Calculated properties

With r²SCAN, we obtain for NaSiP [Cmcm, No. 63] a colour CIELAB (L*) of 57, a colour CIELAB (a*) of 0.00, a colour CIELAB (b*) of -6 and a colour CIELAB (C*) of 6.
Calculations on ScZn3 [Cmcm] with r²SCAN yield a volume of 16.2 Å³ per atom.
Calculations on VTiSr₂O₆ [C2/m, No. 12] with r²SCAN+U yield an electron mass (at 3° from c) of 0.64 m_e, an electron mass (along b) of 0.69 m_e and an electron mass (at 3° from the normal to the bc plane) of 1.4 m_e.
With r²SCAN, we obtain for PdRbFr₂F₆ [I4/mmm, No. 139] a net magnetic moment of 0.00 μB per atom.